PET-OMAD-S (machine-learned potential) predicts that BaTaO3 (Pm-3m) ((111) biaxial strain, ε_∥ = +3%, ε_⊥ = 0) has a frequency of the lowest Γ-point optical mode (negative values denote imaginary frequencies) of 77.49 cm^-1. MACE-MPA-0 (machine-learned potential) predicts that GaAl6As6P (R3m) has a frequency of the lowest Γ-point optical mode (negative values denote imaginary frequencies) of 38.37 cm^-1. DFT-PBE gives InGaAs2 (P3m1) (-0.5% biaxial strain in the (0001) plane) a frequency of the lowest Γ-point optical mode (negative values denote imaginary frequencies) of 45.14 cm^-1. Stillinger-Weber (force field) gives zinc blende cadmium telluride (F-43m) (ε_biax = -1% in the (001) plane) a frequency of the lowest Γ-point optical mode (negative values denote imaginary frequencies) of 204.5 cm^-1. PBE+D3(BJ) predicts that 2H-tungsten diselenide (P6_3/mmc) ((0001) biaxial strain, ε_∥ = +2%, ε_⊥ = 0) has a frequency of the lowest Γ-point optical mode (negative values denote imaginary frequencies) of 24.01 cm^-1. MACE-MPA-0+D3(BJ) (machine-learned potential) gives ordered AlSb0.25As0.75 (P-43m) a frequency of the lowest Γ-point optical mode (negative values denote imaginary frequencies) of 83.96 cm^-1. DFT-PBE gives IrMoO4 (Cmmm) (remark: not the ground state) a frequency of the lowest Γ-point optical mode (negative values denote imaginary frequencies) of 116.6 cm^-1. DFT-PBEsol gives SiO2 (P6222) (-3% biaxial strain in the (10-10) plane) a frequency of the lowest Γ-point optical mode (negative values denote imaginary frequencies) of -119.2 cm^-1. DFT-PBEsol gives In2Ga2SbAs3 (Pm) a frequency of the lowest Γ-point optical mode (negative values denote imaginary frequencies) of 37.61 cm^-1. Stillinger-Weber (force field) predicts that Hg2Zn2S3Se (P3m1) has a frequency of the lowest Γ-point optical mode (negative values denote imaginary frequencies) of 43.73 cm^-1. DFT (LDA) predicts that Pt2Bi2Te5 (P-3m1) has a frequency of the lowest Γ-point optical mode (negative values denote imaginary frequencies) of 30.79 cm^-1. DFT-PBEsol gives MnPtAs (F-43m) a frequency of the lowest Γ-point optical mode (negative values denote imaginary frequencies) of 172.6 cm^-1.